Computed values

formula  symmetry  functional  remark  result
CH6CaN2O10Re2  P-1, No. 2  r²SCAN+rVV10  -  compression modulus 22 GPa
Pt3CuAl  Cmcm  DFT-r2SCAN  -  Drude plasma energy ħΩ_p 5.77 eV; vF,rms 6.85 ×10⁵ m/s; ρ·λ 10.6 ×10⁻¹⁶ Ω m²; minimum plasma frequency 5.24 eV; Drude plasma energy (maximum over directions) 6.12 eV; figure of merit ρλ along the optimal transport axis 9.67 ×10⁻¹⁶ Ω m²
NaFeP2O8  P-1, No. 2  DFT-HSE06  -  theoretical minimum vertical gap between the valence and conduction bands 3.99 eV
intermetallic Pd4PtAu5  P-1, No. 2  DFT-r2SCAN  -  DOS at the Fermi level 0.61 per eV per atom
intermetallic YCoRuGa2  I-4m2, No. 119  DFT-r2SCAN  -  resistivity × MFP, worst axis 63.8 ×10⁻¹⁶ Ω m²; transport spin polarization Pt -4 %
intermetallic Sr2NiPt4Ga3  P-4m2, No. 115  DFT-r2SCAN  -  dNN(Pt–Ga) 2.51 Å; dNN(Ni–Pt) 2.54 Å; dNN(Sr–Pt) 3.20 Å
Zr3Ag5  P4/mmm  DFT-r2SCAN  -  compression modulus 102 GPa
C12H15Cl3NO5P  P21, No. 4  r²SCAN+rVV10  -  electron mass 6° off the a-axis 8.8 m_e; me*[010] 44 m_e; effective electron mass at 6° to the ab-plane normal 50 m_e
ReMnIr6  P4/mmm  DFT-r2SCAN  -  modulus of the Mn atomic spin moment with SO coupling 3.67 μ_B
lithium copper arsenide (Li2CuAs2)  C2/m, No. 12  DFT-r2SCAN  -  dNN(Cu–As) 2.40 Å; dNN(Li–As) 2.67 Å
Cd3Sc2Ge3O12 garnet  -  DFT-r2SCAN  -  avg. Bader vol. (Cd) 14.1 Å³; avg. Bader vol. (Sc) 8.1 Å³; avg. Bader vol. (Ge) 7.9 Å³; avg. Bader vol. (O) 13.4 Å³
Ta4AlC2As  P-6m2  DFT-r2SCAN  -  average interband contribution to Im(ε) in the 800–2500 nm range 31
barium strontium europium chloride (BaSr2Eu2Cl10)  I4/mmm, No. 139  r²SCAN+rVV10  -  magnetic polarization J 0.38 T
lanthanum cobalt gallium silicide (La3CoGa3Si2)  P-62m, No. 189  DFT-r2SCAN  -  C11 94.4 GPa; C12 56.6 GPa; C13 54.6 GPa; C33 149 GPa; C44 69.1 GPa
intermetallic HfFe3Zn9  C2/m, No. 12  DFT-r2SCAN  -  hafnium electric field gradient (Vzz) 16.6 ×10²¹ V/m²; asymmetry parameter of the electric field gradient at Hf 0.34; magnitude of CQ(Hf) 1356 MHz; position of the highest-frequency peak in the hafnium NQR spectrum 287 MHz
C14H12O2  P-1, No. 2  r²SCAN+rVV10  -  effective mass of electrons 4.20 m_e
lithium samarium manganese sulfide (LiSm2MnS5)  Cmc21, No. 36  DFT-r2SCAN  -  mh* (∥ c) 1.3 m_e; effective mass of holes in the b direction 1.4 m_e; hole effective mass along a 3.2 m_e
intermetallic Nb3W4Cr  P4/mmm, No. 123  DFT-r2SCAN  metallic, and in good metals electrons carry most of the heat  B/G 2.71; speed of longitudinal sound waves 5.24 km s⁻¹; shear-wave speed cs 2.61 km s⁻¹; Debye sound velocity vD 2.93 km s⁻¹; Debye temperature (ΘD) 345 K; amorphous limit of the lattice thermal conductivity 0.91 W/m-K
potassium thallium beryllium chloride (KTlBeCl4)  P21/m, No. 11  r²SCAN+rVV10  -  ΔE(VB1–VB2) 0.00 eV
Mn24Fe5  Fmm2  DFT-r2SCAN  metallic, and in good metals electrons carry most of the heat  B/G 1.61; speed of longitudinal sound waves 4.43 km s⁻¹; shear-wave speed cs 2.58 km s⁻¹; Debye sound velocity vD 2.86 km s⁻¹; Debye temperature (ΘD) 356 K; amorphous limit of the lattice thermal conductivity 0.93 W/m-K
Li4RhGeO6  C2, No. 5  r²SCAN shifted to the HSE06 gap  -  theoretical absorption onset relative to the band gap 0.01 eV; direct optical absorption onset E_onset at 10 μm⁻¹ 1.81 eV; η_max of an ideal 0.5 μm thick solar cell (direct transitions only) 24.8 %
calcium tin sulfide (Ca2SnS3)  Immm, No. 71  DFT-r2SCAN  -  linear pressure coefficient of Eg -40.8 meV/GPa; theoretical band-gap deformation potential dE_g/d ln V 2.46 eV; theoretical V(∂Eg^dir/∂V) 2.45 eV; bulk modulus (K) 60.3 GPa
europium palladium copper phosphide (EuPdCuP2)  I-4m2, No. 119  DFT-r2SCAN  -  Eu-5d N(EF) per eV per Eu atom 0.19; Eu-4f N(EF) per eV per Eu atom 0.79; Pd-4d N(EF) per eV per Pd atom 0.19; Cu-3d N(EF) per eV per Cu atom 0.087; P-3p N(EF) per eV per P atom 0.22
intermetallic ScMgPd4Ga2  P4/mmm, No. 123  DFT-r2SCAN  -  magnesium electric field gradient (Vzz) 0.18 ×10²¹ V/m²; asymmetry parameter of the electric field gradient at Mg 0.00; magnitude of CQ(Mg) 0.870 MHz; position of the highest-frequency peak in the magnesium NQR spectrum 0.261 MHz; palladium electric field gradient (Vzz) 2.36 ×10²¹ V/m²; asymmetry parameter of the electric field gradient at Pd 0.38
intermetallic BaAu5Ga2  Immm, No. 71  DFT-r2SCAN  -  formation energy from the elements -0.43 eV per atom
thallium zinc chloride (Tl2ZnCl4)  P21/m, No. 11  r²SCAN+rVV10  -  volume 27.7 Å³/atom
intermetallic La3CuZn3  Imm2, No. 44  DFT-r2SCAN  -  La 5d electron count per atom (filled states) 2.6; barycentre of the filled part of the La 5d band referenced to the Fermi energy -1.59 eV; La 4f electron count per atom (filled states) 0.2; barycentre of the filled part of the La 4f band referenced to the Fermi energy -1.12 eV; Cu 3d electron count per atom (filled states) 9.7; barycentre of the filled part of the Cu 3d band referenced to the Fermi energy -3.17 eV
Sc4RuPt2  R-3m  DFT-r2SCAN  -  Drude plasma energy ħΩ_p 4.16 eV; vF,rms 5.07 ×10⁵ m/s; ρ·λ 14.9 ×10⁻¹⁶ Ω m²; minimum plasma frequency 4.05 eV; Drude plasma energy (maximum over directions) 4.36 eV; figure of merit ρλ along the optimal transport axis 14.3 ×10⁻¹⁶ Ω m²
intermetallic Ca3Rh2Ag  P4/mmm, No. 123  DFT-r2SCAN  -  formation energy from the elements -0.31 eV per atom
thortveitite-type Y2Si2O7  -  DFT-r2SCAN  -  ΔE(VB1–VB2) 0.07 eV
intermetallic Mg3Pd4Cu  R-3m, No. 166  DFT-r2SCAN  -  Pd-4d N(EF) per eV per Pd atom 0.24; Cu-3d N(EF) per eV per Cu atom 0.091
RhGeSb  P21/c, No. 14  DFT-r2SCAN  -  average interband contribution to Im(ε) in the 800–2500 nm range 33